Simulation summary

[DFT (LDA)] BaSr2Co3O6 (C2): magnetization M = 0.74 μB/atom
[DFT-PBEsol] MoMn (No. 65): magnetization M = 0.65 μB/atom
[DFT-PBEsol] Mn2Fe2Co (Cm), (010) surface, 3.6 Å film (remark: doubtful): magnetization M = 1.91 μB/atom
[DFT (LDA)] CdMnTe2 (11-20) surface (No. 164), t_film = 6.1 Å: magnetization M = 1.07 μB/atom
[LDA (VWN)] L12 Pd3Fe (111) surface, t_film = 4.5 Å: magnetization M = 1.04 μB/atom
[vdW-DF2] CrBr3, freestanding sheet: magnetization M = 0.75 μB/atom
[DFT-PBEsol] Cu, (001) film, about 14 Å thick, with Co for the outermost Cu: magnetization M = 0.45 μB/atom
[DFT (LDA)] CoNiAl2 (110) surface (No. 123), t_film = 8.2 Å: magnetization M = 0.03 μB/atom